[r2SCAN meta-GGA] La2PaPuN6 in #14: net magnetic moment = 0.0 μB/atom
[r2SCAN meta-GGA] Sc6PTe5 in C2/m: net magnetic moment = 0.1 μB/atom
[r2SCAN meta-GGA] Sr2MnGaS5 in #1: net magnetic moment = 0.0 μB/atom
[r2SCAN meta-GGA] Zr6Ga2C in #14: net magnetic moment = 0.1 μB/atom
[r2SCAN+U+rVV10] Cs2MnI5 in #123: net magnetic moment = 0.5 μB/atom
[r2SCAN+rVV10] Ba2Sr4As3O2 in I4/mmm: net magnetic moment = 0.0 μB/atom
[r2SCAN+U] Fr2PuI6 in #225: net magnetic moment = 0.0 μB/atom
[r2SCAN meta-GGA] Cs4TlPu3O12 in #12: net magnetic moment = 0.1 μB/atom
[r2SCAN+rVV10] PuSn4Te5 in #139: net magnetic moment = 0.6 μB/atom
[r2SCAN+rVV10] Tl3PuSb2Te6 in #12: net magnetic moment = 0.0 μB/atom
[r2SCAN+U+rVV10] AgPbMn2Cl8 in #2: net magnetic moment = 0.8 μB/atom
[r2SCAN meta-GGA] Ce3Mg2Pt3Ga in Amm2: net magnetic moment = 0.3 μB/atom
[r2SCAN meta-GGA] Sc3Co2Si3 in #63: net magnetic moment = 0.0 μB/atom
[r2SCAN meta-GGA] Sc2TiZn6 in #191: net magnetic moment = 0.1 μB/atom
[r2SCAN meta-GGA] Cu3O2(BO3) in #14: net magnetic moment = 0.0 μB/atom
[r2SCAN+U] NaNi2IO6 in #146: net magnetic moment = 0.0 μB/atom
[r2SCAN+U] CrAmO4 in #141: net magnetic moment = 1.2 μB/atom
[r2SCAN+U] Na2CuRhF8 in #12: net magnetic moment = 0.2 μB/atom
[r2SCAN meta-GGA] Ba3Sc2PuO9 in #164: net magnetic moment = 0.1 μB/atom
[r2SCAN meta-GGA] Ba3SrOs2O9 in #164: net magnetic moment = 0.0 μB/atom
[r2SCAN+rVV10] AgGaCl5 in C2/c: net magnetic moment = 0.0 μB/atom
[r2SCAN meta-GGA] ScRu4ZnGa2 in P4/mmm: net magnetic moment = 0.2 μB/atom
[r2SCAN meta-GGA] Ti4GaSn in P-6m2: net magnetic moment = 0.1 μB/atom
[r2SCAN meta-GGA] Li4ZnF7 in #8: net magnetic moment = 0.1 μB/atom
[r2SCAN meta-GGA] MoNi4Rh in #216: net magnetic moment = 0.3 μB/atom
[r2SCAN+U] Cs3V4O8(TeO3)2Cl in Pnnm: net magnetic moment = 0.0 μB/atom
[r2SCAN+rVV10] C14H16CuN2O6 in #2: net magnetic moment = 0.0 μB/atom
[r2SCAN meta-GGA] CuZn2IrO6 in #14: net magnetic moment = 0.0 μB/atom
[r2SCAN+U] MgFe4(PO4)4 in #6: net magnetic moment = 0.1 μB/atom
[r2SCAN+rVV10] TlHg2PdBr8 in #2: net magnetic moment = 0.0 μB/atom
[r2SCAN+rVV10] CsCrP2Se2S5 in #5: net magnetic moment = 0.0 μB/atom
[r2SCAN meta-GGA] Sr2Ni3IrSb4 in P-4m2: net magnetic moment = 0.0 μB/atom